Within vdW-DF2, intermetallic HfAu5Al4 (P4/mmm) (on the lattice of HfIr5Al4) is found to have a density of electronic states g(E) within roughly 0.2 eV on either side of the Fermi level of 0.383 states/eV per atom.
VCu2TeS3 (Cm) (+1.5% biaxial strain in the (001) plane) was studied in vdW-DF-cx, where its density of electronic states g(E) within roughly 0.2 eV on either side of the Fermi level equals 0.539 states/eV per atom, its E_strained − E_unstrained equals 2.036 meV per atom and its average in-plane stress (σ_xx + σ_yy)/2 (tensile > 0) equals 1.101 GPa.
delta′-NbN (P63/mmc) (+0.5% biaxial strain in the (11-20) plane) was studied in SCAN, where its density of electronic states g(E) within roughly 0.2 eV on either side of the Fermi level equals 0.187 states/eV per atom, its ⟨v_F⟩ equals 4.417 10⁵ m/s, its E_strained − E_unstrained equals 0.918 meV per atom and its average in-plane stress (σ_xx + σ_yy)/2 (tensile > 0) equals 3.354 GPa.
Within r2SCAN, VAs4 (C2/c) is found to have a density of electronic states g(E) within roughly 0.2 eV on either side of the Fermi level of 0.492 states/eV per atom, a G_VRH of 56.48 GPa, a modulus of elasticity (Hill average) of 140.7 GPa, a Hill-averaged Poisson ratio of 0.246, an aggregate compressional wave velocity V_P of 5.270 km s⁻¹ and a polycrystalline shear wave velocity of 3.060 km s⁻¹.
C11b PdTi2 (-2.25% uniaxial strain along [100]) was studied in LDA, where its density of electronic states g(E) within roughly 0.2 eV on either side of the Fermi level equals 0.655 states/eV per atom, its ⟨v_F⟩ equals 3.956 10⁵ m/s, its E_strained − E_unstrained equals 4.271 meV per atom and its axial stress under uniaxial loading (tensile positive) equals -3.610 GPa.
Rh3CaSiGe (P-6m2) was studied in HSE06, where its density of electronic states g(E) within roughly 0.2 eV on either side of the Fermi level equals 0.211 states/eV per atom, its G_VRH equals 89.62 GPa, its modulus of elasticity (Hill average) equals 226.6 GPa, its elastic stiffness c11 equals 251.6 GPa, its elastic stiffness c12 equals 76.54 GPa and its elastic stiffness c13 equals 119.2 GPa.
Within LDA, Mg3AuN (magnesium gold nitride) (Pm-3m) is found to have a density of electronic states g(E) within roughly 0.2 eV on either side of the Fermi level of 0.272 states/eV per atom.
Within HSE06, Ti5WC3 (P3m1) (remark: doubtful) is found to have a density of electronic states g(E) within roughly 0.2 eV on either side of the Fermi level of 0.477 states/eV per atom.
Within LDA, intermetallic AgAlSn (F-43m) is found to have a density of electronic states g(E) within roughly 0.2 eV on either side of the Fermi level of 0.320 states/eV per atom, a ⟨v_F⟩ of 11.08 10⁵ m/s, a G_VRH of 15.62 GPa, a modulus of elasticity (Hill average) of 44.00 GPa, an elastic stiffness c11 of 94.68 GPa and an elastic stiffness c12 of 72.78 GPa.
Within LDA, SnZrSi2CGe3 (Cm) is found to have a density of electronic states g(E) within roughly 0.2 eV on either side of the Fermi level of 0.194 states/eV per atom.
WTaSi2 (tungsten tantalum silicide) (P-6m2) (on the lattice of WMoSi2) was studied in SCAN, where its density of electronic states g(E) within roughly 0.2 eV on either side of the Fermi level equals 0.482 states/eV per atom and its ⟨v_F⟩ equals 4.968 10⁵ m/s.
NbRuSi (niobium ruthenium silicide) (I4mm) was studied in r2SCAN, where its density of electronic states g(E) within roughly 0.2 eV on either side of the Fermi level equals 0.571 states/eV per atom, its ⟨v_F⟩ equals 4.112 10⁵ m/s, its Drude plasma energy ħω_p averaged over directions equals 4.446 eV, its bare in-plane plasma frequency ω_p,ab equals 4.648 eV, its bare c-axis plasma frequency ω_p,c equals 4.012 eV and its direction-averaged ρλ equals 11.34 10⁻¹⁶ Ω m².